## cubic La₄Re₆O₁₉ (#197), wavelength: 633, thickness: 10
DFT (r2SCAN) results
share of sunlight that a flat surface absorbs: 77 %
transmittance of daylight through a film 10 nm thick: 81 %
mean absorption of a small sphere in water from 400 to 700 nm: 6.7 μm² per μm³
mean absorption of a small sphere in water from 700 to 1350 nm: 8.5 μm² per μm³
mean ε2 of the transitions between bands from 800 to 2500 nm: 7.6

## trigonal Hf₄V₃C₃Cl₇F (#156)
DFT (r2SCAN) results
share of sunlight that a flat surface absorbs: 70 %
transmittance of daylight through a film 200 nm thick: 4 %
plasmonic quality −ε1/ε2 at 555 nm: 0.00
reflectance at 555 nm: 19 %